Simulation summary

[HSE06] NaYPb in P6_3/mmc: calculated band gap E_g = 0.0 eV
[G0W0 with spin-orbit coupling] RbLuCl4 in P2/c: calculated band gap E_g = 8.5 eV